Computed values

With DFT-PBEsol, we obtain for SnGe2 (space group P3m1) a density of electronic states g(E) within roughly 0.2 eV on either side of the Fermi level of 0.069 states/eV per atom.
Calculations on the (10-10) facet of rhombohedral ordered Hf0.5Ti0.5C (space group No. 166) (4.6 Å thick film) with DFT-PBEsol yield a density of electronic states g(E) within roughly 0.2 eV on either side of the Fermi level of 0.794 states/eV per atom.
Calculations on cubic CoCu3 (space group No. 221) with DFT-PBE yield a density of electronic states g(E) within roughly 0.2 eV on either side of the Fermi level of 0.989 states/eV per atom, an average electron speed at the Fermi level of 2.310 10⁵ m/s, a spin polarization ratio near the Fermi energy of -69.48 % and a max. atomic spin moment m_s of 1.316 μB.
With DFT-PBE, we obtain for the (100) facet of orthorhombic Ni3Fe (space group No. 59) (8.0 Å thick film) a density of electronic states g(E) within roughly 0.2 eV on either side of the Fermi level of 1.021 states/eV per atom, a spin polarization ratio near the Fermi energy of -68.36 % and a max. atomic spin moment m_s of 2.994 μB.
Calculations on the (100) facet of monoclinic ordered NiGe0.5Si0.5 (space group No. 4) (9.3 Å thick film) with DFT-PBE yield a density of electronic states g(E) within roughly 0.2 eV on either side of the Fermi level of 0.403 states/eV per atom.
Calculations on the (001) facet of monoclinic TiGeSi (space group No. 15) (4.4 Å thick film) with DFT (LDA) yield a density of electronic states g(E) within roughly 0.2 eV on either side of the Fermi level of 0.747 states/eV per atom.
With AM05, we obtain for the (11-20) facet of trigonal AgCrTe2 (space group No. 164) (4.2 Å thick film) a density of electronic states g(E) within roughly 0.2 eV on either side of the Fermi level of 0.503 states/eV per atom, a spin polarization ratio near the Fermi energy of 99.86 % and a max. atomic spin moment m_s of 3.200 μB.
Calculations on cubic MoCoSi (space group No. 216) with RPBE yield a density of electronic states g(E) within roughly 0.2 eV on either side of the Fermi level of 1.496 states/eV per atom, an average electron speed at the Fermi level of 1.849 10⁵ m/s and a max. atomic spin moment m_s of 0.000 μB.
With DFT-PBE, we obtain for trigonal Ti2C (space group No. 166) a density of electronic states g(E) within roughly 0.2 eV on either side of the Fermi level of 0.642 states/eV per atom and an average electron speed at the Fermi level of 2.856 10⁵ m/s.
Calculations on the (010) surface of CoNiGeSi (space group Pmn21) (10.5 Å film) with DFT-PBEsol yield a density of electronic states g(E) within roughly 0.2 eV on either side of the Fermi level of 0.757 states/eV per atom.
With DFT-PBE, we obtain for a (100)-oriented film of CoB (film thickness ~8 Å) a density of electronic states g(E) within roughly 0.2 eV on either side of the Fermi level of 0.766 states/eV per atom.
Calculations on the (11-20) facet of trigonal TiMoAlC (space group No. 164) (6.0 Å thick film) with DFT-r2SCAN yield a density of electronic states g(E) within roughly 0.2 eV on either side of the Fermi level of 0.720 states/eV per atom.